Simulation summary

r²SCAN gives Mg2Si (Fm-3m) (+1% biaxial strain in the (111) plane) an energy relative to the unstrained cell of 1.826 meV/atom and a mean in-plane stress, positive in tension of 1.362 GPa.

r²SCAN gives Sn5Ge2Si3 (R3m) a density of states within about 0.2 eV of the Fermi level of 0.120 states/eV per atom, a shear modulus (Hill average) of 30.87 GPa, a Young's modulus (Hill average) of 78.13 GPa, an elastic constant C11 of 91.97 GPa, an elastic constant C12 of 36.71 GPa and an elastic constant C13 of 30.99 GPa.